First-principles data

crystal, space group, system, theory, result
Li2HCl, "R-3m, rhombohedral", "(11-20) surface plane, 5.0 Å film", r2SCAN meta-GGA, surface formation energy 0.42 J/m2
ordered AgGa0.5Al0.5Se2, "I-4, tetragonal", "neutral Ag-site vacancy (site 2 of 2), 32-atom cell, from the pure elements", DFT (PBEsol), defect formation enthalpy ΔHf 0.77 eV